DFT results

formula	system	functional	remark	Se 3d XPS chemical shift relative to the defect-free host [eV]
sphalerite zinc monoselenide	antisite selenium on the zinc sublattice (SeZn), charge 0, atom: Se with 3 Zn at 2.37 to 2.38 Å, 3.3 Å from the defect	HSE06 ΔSCF on r²SCAN geometries	such values missed their lab check, which had only other elements	-0.85